Computed values

Crystal & Symmetry & Case & Theory & Remark & Result \\
\hline
Al2Lu & Fd-3m & Al vacancy & r2SCAN meta-GGA & this method missed its lab check on diffusion in compounds & effective formation energy at 300 °C and exact stoichiometry 1.70 eV \\
nickel monovacancy on the mixed aluminum–nickel termination of CsCl-type NiAl(211) & - & unreconstructed surface & r2SCAN meta-GGA & not checked against measurements & effective energy of formation at 300 °C with respect to the bulk stoichiometric crystal 0.22 eV \\
the Si vacancy on Si-terminated MnP-type PdSi(011) & - & ideal cut, lowest-energy termination & RPBE & not checked against measurements; this ideal face wouldn't be stable in equilibrium & effective energy of formation at 300 °C with respect to the bulk stoichiometric crystal 0.22 eV \\
Mo5Si3 (pentamolybdenum trisilicide) & I4/mcm & Mo_Si–V_Si defect complex & RPBE & the same calculation in r2SCAN missed its lab check on diffusion in compounds & effective formation energy at 300 °C and exact stoichiometry 2.27 eV \\
Al3Lu & Pm-3m & Al_Lu–V_Lu defect complex & r2SCAN meta-GGA & this method missed its lab check on diffusion in compounds & effective formation energy at 300 °C and exact stoichiometry 3.02 eV \\
the Nb adatom on Si-terminated C40 NbSi2(10-11) & - & top atoms shifted to the lowest form found in the cut's own cell & RPBE & not checked against measurements; its lowest form is Nb on Si's site plus Si adatom; this form of the face wouldn't be stable in equilibrium & effective energy of formation at 300 °C with respect to the bulk stoichiometric crystal 1.07 eV \\